First-principles data

Task: estimate the r2SCAN+rVV10 result for cubic Gd₃Au₃Bi₄ (I4̄3d).
Answer: occupation n_6s per Bi atom 1.7, band center ε_6s − E_VBM of occupied Bi states -10.92 eV, occupation n_6p per Bi atom 3.6 and band center ε_6p − E_VBM of occupied Bi states -2.61 eV

Task: estimate the r2SCAN+rVV10 result for monoclinic Sn₂OF₂ (C2/m).
Answer: occupation n_5s per Sn atom 1.6, band center ε_5s − E_VBM of occupied Sn states -4.04 eV, occupation n_5p per Sn atom 1.1, band center ε_5p − E_VBM of occupied Sn states -3.36 eV, occupation n_2p per O atom 5.0 and band center ε_2p − E_VBM of occupied O states -3.65 eV

Task: estimate the DFT-r2SCAN result for monoclinic Sr₃Pt₄Ga₇ (C2/m).
Answer: occupation n_5d per Pt atom 9.1, occupied Pt 5d band centre relative to EF -3.42 eV, occupation n_4s per Ga atom 1.3, occupied Ga 4s band centre relative to EF -6.29 eV, occupation n_4p per Ga atom 2.2 and occupied Ga 4p band centre relative to EF -3.17 eV

Task: estimate the DFT-r2SCAN result for tetragonal La₂Pd₄AgSb₃ (P4̄m2).
Answer: occupation n_5d per La atom 2.1, occupied La 5d band centre relative to EF -2.38 eV, occupation n_4f per La atom 0.2, occupied La 4f band centre relative to EF -1.81 eV, occupation n_4d per Pd atom 9.4 and occupied Pd 4d band centre relative to EF -3.27 eV